First-principles data

tetragonal Al₂CuNiIr₂Ti₂ in P4̄m2, neutral Ir antisite on the Ti site, 32 atoms/cell by DFT-PBEsol => density of states within about 0.4 eV of the Fermi level 0.613 states/eV per atom
trigonal Zn₃CdBe₄Te₈ in P3m1, neutral vacant Te site (site 6 of 8), relative to the pure elements, supercell of 48 atoms by SevenNet-l3i5 (machine-learned potential) => formation energy 1.20 eV
hexagonal SnCu₂Zr in P6₃/mmc by DFT-PBEsol => density of states within about 0.4 eV of the Fermi level 0.301 states/eV per atom
hexagonal CuPtNb in P6̄m2 by DFT (r2SCAN) => lattice constant a 4.345 Å, lattice constant c 2.722 Å, density 13.12 g/cm³, mean distance to the nearest neighbour 2.580 Å, shortest distance between two atoms 2.508 Å
tetragonal Ir₄Ti₄Zr₅(110) in I4/m, 7.5 Å thick film by HSE12 => work function 3.31 eV
delafossite CuYO₂ in R3̄m, substitutional Si on the O site, substitution level 1/14 by DFT-PBEsol => net spin moment of the cell 2 μB, largest spin moment on one atom 0.322 μB
tetragonal PdMgSrSi₂(100) in I4̄m2, 4.2 Å thick film by DFT-PBEsol (remark: doubtful) => density of states within about 0.2 eV of the Fermi level 0.529 states/eV per atom
rhombohedral silver gallium telluride(112̄0) in R3m, 11.1 Å thick film by HISS+SOC => ionization potential 5.41 eV
monoclinic WBaN₃(010) in C2/m, 5.8 Å thick film by DFT (r2SCAN) => surface energy 0.90 J/m2
Sn₄AuCo, (101̄0)-oriented film, approximately 8 Å thick, {211} in cubic notation, with indium replacing the outermost tin by DFT-PBEsol => mean distance to the nearest neighbour 2.607 Å, height between the outermost atoms 6.854 Å, distance from a replaced site to the nearest atom of the rest of the film 2.662 Å
rhombohedral ZrHfCS in R3m by DFT (r2SCAN) => volume 15.2 Å³/atom
orthorhombic PtYSi in Pnma, neutral Pt antisite on the Si site, relative to the pure elements, supercell of 24 atoms by DFT (r2SCAN) => formation energy 0.31 eV
monoclinic SnZnCs₂Te₃Se in Cm by DFT-PBEsol => electron effective mass 0.42 m_e
Ta2W2SSe7 in P3m1, Sb substituting for Se (site 3 of 7), 1 in 21 by optB88-vdW => density of states within about 0.4 eV of the Fermi level 0.507 states/eV per atom
monoclinic Li₈PbNa₇S₈ in C2/m, near configuration by PBEsol0 (remark: doubtful) => calculated widest gap near the Fermi level 2.148 eV
PdAuBi6 in R-3, neutral Au vacancy, 32-atom cell, from the pure elements by DFT-PBEsol => formation energy 0.82 eV
tetragonal CuRh₃Mg₄ in I4/mmm by SevenNet-0 (machine-learned potential) => bulk modulus 108 GPa
ZrTa2 in P63/mmc by PET-MAD-S 1.6 (machine-learned potential) => shear modulus (Hill average) 76.95 GPa, Young's modulus (Hill average) 194.7 GPa, elastic constant C11 255.8 GPa, elastic constant C12 88.05 GPa, elastic constant C13 78.76 GPa, elastic constant C33 240.3 GPa
Mg2PdSn2, (101) film, about 9 Å thick (on the ordered crystal's own axes) by optB88-vdW => work function 3.94 eV
monoclinic GaInBP₃(010) in Cm, 7.3 Å thick film by DFT (LDA) => electron affinity 4.72 eV
Ti4Mo in P21/m, (010) surface, 8.7 Å film by rev-vdW-DF2 (remark: doubtful: it includes the strain energy of another functional's geometry) => surface energy 2.11 J/m2
Al3PAsSb in C2221, Ga substituting for Al (next to 2 P and 2 Sb), 1 in 12 by DFT (r2SCAN) => lattice constant a 5.786 Å, lattice constant b 17.21 Å, lattice constant c 5.774 Å, mean distance from the doped site to its 4 nearest neighbours 2.511 Å, change in volume per atom -0.144 %
2H beta-gallium(II) selenide, substitutional Ru on the Ga site, substitution level 1/16 by PET-OMat-S+D3(BJ) (machine-learned potential) => substitution energy 2.68 eV
tetragonal BiGaPt₅ in P4/mmm, substitutional Pb on the Bi site, substitution level 1/4 by r2SCAN+SOC => density of states within about 0.4 eV of the Fermi level 0.405 states/eV per atom
trigonal Ti₃ZrSe₈ in P3̄m1 by r2SCAN+D3(BJ) => volume 22.7 Å³/atom
orthorhombic ZnBeS₂ in Pmc2₁ by PET-OMAD-S (machine-learned potential) => bulk modulus 84 GPa
orthorhombic NiRu₂(001) in Cmcm, 6.3 Å thick film by PBEsol+DMFT => calculated band gap 0.00 eV
tetragonal Ga₂Mg₃Si₃N₈ in P4̄, substitutional Ni on the Ga site (site 1 of 2), substitution level 1/4 by N12 (remark: doubtful: it includes the strain energy of another functional's geometry) => substitution energy 3.56 eV
monoclinic Pt₂S₃Se in Cm, 2D sheet, 1-layer-thick film by PET-MAD-S 1.6 (machine-learned potential) (remark: doubtful: it includes the strain energy of another functional's geometry) => formation energy -0.44 eV/atom
tetragonal Sn₂VTa₅ in P4̄m2, substitutional Mo on the vanadium site, substitution level 1/4 by AM05 => density of states within about 0.4 eV of the Fermi level 1.040 states/eV per atom
Al3P2As in Pm, Ga substituting for Al (site 5 of 6), 1 in 12 by DD-r2SCANH => calculated widest gap near the Fermi level 2.264 eV, calculated gap between filled and empty levels 2.264 eV
cubic PdSbF₆(001) in Fm3̄m, 8.3 Å thick film by r2SCAN+SOC => work function 6.59 eV